Calculated properties

| Formula | Case | Method | Remark | Result |
|---|---|---|---|---|
| MoOCl4 on the (0001) face of low-quartz SiO2 bearing 9.7 geminal silanol groups per nm² | molecular adsorption, coverage 0.70 nm⁻² | CCSD(T)-corrected RPA+rSE//r2SCAN+rVV10 | not checked against measurements | adsorbate binding energy Eb (more negative = stronger binding) -0.74 eV |
| c-CH2CH2CH2CHCH/Mo(110) | - | rev-vdW-DF2 | this method missed its lab check | adsorption energy ΔE_ads (exothermic negative) -1.84 eV; formation energy (reference species: CH4(g), H2(g)) 2.97 eV |
| H2/Cu2O(111) adsorption system with a bare substrate | molecular adsorption, coverage 0.81 nm⁻² | ωB97M-V//r2SCAN+rVV10 | distant slab atoms move, so it may depend on the cell's size; the surface is metastable, as it has a lower form | adsorbate binding energy Eb (more negative = stronger binding) -0.47 eV |
| SiMe3Cl adsorbed on a free monolayer of WS2 | molecular adsorption, coverage 0.72 nm⁻² | r2SCAN+rVV10 | not checked against measurements | adsorbate binding energy Eb (more negative = stronger binding) -0.36 eV |
| NO on the (001) face of fluorinated monoclinic HfO2 with 7.6 bridging F/nm² | molecular adsorption, coverage 0.95 nm⁻² | RPBE-D3//r2SCAN+rVV10 | not checked against measurements; one of several forms of this termination; the surface is metastable, as it has a lower form | adsorbate binding energy Eb (more negative = stronger binding) -0.37 eV |
| adsorption of AlCl3 on fluorinated anatase TiO2(101) bearing 5.2 terminal and 5.2 bridging F per nm² | molecular adsorption, coverage 0.86 nm⁻² | r2SCAN+rVV10 | not checked against measurements; counts from the monomer, though the vapour can be largely dimers | adsorbate binding energy Eb (more negative = stronger binding) -1.00 eV |
| atomic F adsorbed on fluorinated α-Al2O3(0001), with 5.1 terminal F and 5.1 bridging F per nm² | coverage 0.73 per nm² | rev-vdW-DF2//r2SCAN+rVV10 | not checked against measurements; a bond of the surface opens | adsorbate binding energy Eb (more negative = stronger binding) -1.65 eV; E_ads (vs. ½ F2) -0.47 eV |
| atomic H adsorbed on fluorinated rutile SnO2(110), with 4.7 terminal F and 4.7 bridging F per nm² | θ = 0.78 nm⁻² | RPBE-D3//r2SCAN+rVV10 | not checked against measurements; a self-trapped state could be lower; the gap nearly closes, so it's sensitive to the cell and method; depends on the slab's thickness | adsorbate binding energy Eb (more negative = stronger binding) -3.13 eV; E_ads (vs. ½ H2) -0.85 eV |